Stillinger-Weber (force field) gives CdHgSeTe [P3m1] (+6.75% shear strain between [0001] and [11-20]) a ΔE vs. the undeformed cell of 7.755 meV per atom and a stress in shear of 1.186 GPa.